Computed values

[LDA] 3R-AgInO2: bulk modulus = 136 GPa